Calculated properties

tetragonal Sr2ZrTiO6 in I4/m by DFT (LDA) (remark: doubtful: it includes the strain energy of another functional's geometry) → total energy with respect to the Amm2 structure -38.77 meV/atom
BaSrZr2O6 in P4/mmm by DFT-PBE → total energy with respect to the Amm2 structure -0.07 meV/atom
cubic barium titanate in Pm-3m by WC → total energy with respect to the Amm2 structure 3.60 meV/atom
Pb2ZrTiO6 in P4mm by DFT-PBE → total energy with respect to the Amm2 structure -12.49 meV/atom
tetragonal Sr2ZrHfO6 in I4/m by SevenNet-l3i5 (machine-learned potential) → total energy with respect to the Amm2 structure -33.90 meV/atom
orthorhombic KAlZr2O6 in Amm2, relaxed from the Cm phase by TPSS (remark: doubtful: it includes the strain energy of another functional's geometry) → total energy with respect to the Amm2 structure 0.01 meV/atom
cubic strontium titanate by DFT (LDA) (remark: doubtful: differences from other cells or methods may come from unequal k-meshes, smearings or other settings) → total energy with respect to the Amm2 structure 0.12 meV/atom
tetragonal Pb2SSe in P4/mmm by rev-vdW-DF2 → total energy with respect to the Amm2 structure -38.48 meV/atom